First-principles data

- SnRu3YSi (P-6m2): DFT-PBEsol (remark: doubtful: it includes the strain energy of another functional's geometry) formation enthalpy -0.3 eV/atom